Computed values

r2SCAN+D3(BJ) predicts that a neutral Se vacancy in As3Se2 (R-3m) (35-atom cell, As-rich) has a formation energy E_f of -0.10 eV.
SevenNet-0 (machine-learned potential) predicts that O_i⁰ in La4SSeTe2 (P2/m) (pure-element reservoirs, 32-atom supercell) has a formation energy E_f of -4.63 eV.
DFT-r2SCAN predicts that v_V⁰ in F6NbV (Fm-3m) (pure-element reservoirs, 32-atom supercell) (remark: not the ground state; doubtful: the run may have ended in a false, metastable or unconverged electronic or spin state) has a formation energy E_f of 1.14 eV.
DFT (LDA) gives Ag_La⁰ in Ag2LaO4 (C2/c) (pure-element reservoirs, 28-atom supercell) (remark: doubtful: it includes the strain energy of another functional's geometry) a formation energy E_f of 9.55 eV.
DFT-HSE06 gives a neutral Sr vacancy in Sr2TiGaO6 (Fm-3m) (30-atom cell, from the pure elements) (remark: doubtful: it includes the strain energy of another functional's geometry) a formation energy E_f of 10.99 eV.
SCAN+rVV10 predicts that V_Ga⁰ (site 2 of 3) in Al3As5Ga3P (P1) (pure-element reservoirs, 24-atom supercell) (remark: doubtful: it includes the strain energy of another functional's geometry) has a formation energy E_f of 3.52 eV.
r2SCAN+D4 predicts that a neutral Bi vacancy (site 1 of 2) in Ca8Bi5S (I-4) (28-atom cell, from the pure elements) (remark: doubtful: it includes the strain energy of another functional's geometry) has a formation energy E_f of 1.20 eV.
DFT-PBEsol predicts that a neutral H interstitial in SnGe4Si9 (R3m) (42-atom cell, from the pure elements) has a formation energy E_f of 1.10 eV.
SCAN predicts that V_Pd⁰ in PdRh2Se4 (I41/amd) (pure-element reservoirs, 28-atom supercell) (remark: doubtful: it includes the strain energy of another functional's geometry) has a formation energy E_f of 0.86 eV.
r2SCAN+SOC gives V_Pd⁰ (site 5 of 5) in AgHfPd14 (P4/mmm) (pure-element reservoirs, 32-atom supercell) (remark: doubtful: it includes the strain energy of another functional's geometry) a formation energy E_f of 1.39 eV.
DFT-PBEsol predicts that a neutral As vacancy (site 1 of 2) in Ga6AlP5As2 (Cm) (42-atom cell, from the pure elements) (remark: doubtful) has a formation energy E_f of 3.30 eV.
DFT-PBEsol gives Al_Ga⁰ (site 4 of 4) in Al3Ga4N7 (Cm) (pure-element reservoirs, 28-atom supercell) a formation energy E_f of -1.73 eV.